First-principles data

Compound, Space group, System, Functional, Result
c-diindium trioxide, -, "Cd_In, 0 charge state, spin-1/2, at the In site with 6 O neighbors at an average distance of 2.19 Å, near-C2 symmetry", HSE06, total spin population on the Cd atoms 0.09 electrons; total spin population on the In atoms -0.03 electrons; total spin population on the O atoms 0.94 electrons
wurtzite gallium mononitride, "P6_3mc, no. 186", "Cd_Ga–Zn_Ga center, Q = 0, S = 1, ~C1", HSE06, total spin population on the Cd atoms 0.07 electrons; total spin population on the Ga atoms -0.05 electrons; total spin population on the N atoms 1.95 electrons; total spin population on the Zn atoms 0.03 electrons